Q: What does DFT (PBEsol) give for a (111) surface slab of BCo₆Hf₂ (around 9 Å in thickness, indices relative to the ordered structure's axes, outermost Co exchanged for Ni)?
A: The electron work function is 4.8 eV.

Task: estimate the hybrid DFT (HSE06) result for the Ga₃RhSc₃Si₂ (101̄0) surface (space group P6̄2m, hexagonal) (17.0 Å thick layer).
Answer: electron work function 3.6 eV

Task: estimate the vdW-DF result for a two-dimensional crystal of AsP (space group C2/m, monoclinic) (5-layer slab).
Answer: electron work function 4.3 eV

Q: What does DFT (r2SCAN) give for a (0001) film of Ca2Mg4Zn (about 15 Å thick (on the ordered crystal's own axes))?
A: The electron work function is 3.8 eV.

Q: What does DFT-LDA give for the Cu₂Ti₃ (110) surface (space group I4/mmm, tetragonal) (8.7 Å thick layer)?
A: The electron work function is 4.3 eV.

Q: What does hybrid DFT (HSE06) give for the (010) surface of Mg2LaPt (space group Cmcm) (10.3 Å film)?
A: The electron work function is 2.7 eV.

Q: What does DFT (r2SCAN) give for the CaPt₃Si (100) surface (space group I4mm, tetragonal) (6.0 Å thick layer)?
A: The electron work function is 4.1 eV.

Task: estimate the hybrid DFT (HSE06) result for the AlBa₂Pt₂ (101̄0) surface (space group R3̄m, rhombohedral) (5.0 Å thick layer) (remark: doubtful: the cells may differ in a second way, such as a distortion that only some of them made, so their differences needn't come from the stated change).
Answer: electron work function 2.6 eV

Task: estimate the r2SCAN+D3(BJ)-ATM result for the IrPtSi₂Y (100) surface (space group P4/nmm, tetragonal) (6.1 Å thick layer).
Answer: electron work function 4.3 eV

Q: What does r2SCAN+D3(BJ) give for the (010) surface of Cs2PdAuO4 (space group Amm2) (5.2 Å film)?
A: The electron work function is 3.0 eV.

Q: What does hybrid DFT (HSE06) give for the (010) surface of TiW3 (space group Immm) (6.6 Å film)?
A: The electron work function is 4.9 eV.

Task: estimate the DFT (r2SCAN) result for the Ag₂InZr (110) surface (space group P4mm, tetragonal) (4.5 Å thick layer).
Answer: electron work function 4.1 eV